DFT results

Within HSE06 on r2SCAN geometries, an In atom (bonded to 5 O and 1 H; to 5 O without the defect; 1.88 Å from the defect) at interstitial H (charge -1; as H on metal; nearest metals Zn at 1.6 Å, In at 1.9 Å, Zn at 2.9 Å, In at 3.1 Å and Ga at 3.2 Å) in a-InGaZnO<sub>4</sub> (cooling rate 270 K/ps) (remark: such values missed their lab check, which had only other elements; a learned potential made the glass; usually not the lowest form at this charge) is found to have a quadrupole coupling C_Q of ¹¹⁵In of -229 MHz.